DFT results

Formula, Case, Method, Number of nitrogen vacancies remaining, Number of silicon vacancies remaining, "Total number of atoms left in interstitial, off-lattice or antisite positions", N_repl (same-species replacements), Final PKA displacement [Å]
Si3N4, "recoiling Si atom, β-Si3N4 structure, bonded to 4 N, 182-atom cell at 0 K, kicked about 3° off the line of one of its bonds, towards that neighbour, 3° from pointing at a bonded neighbour, 90° from the c axis, on a line that passes 0.1 Å from the N atom 1.7 Å ahead, one trajectory after a recoil of 22.6 eV", r2SCAN molecular dynamics, 1, 0.00, 4, 1, 0.8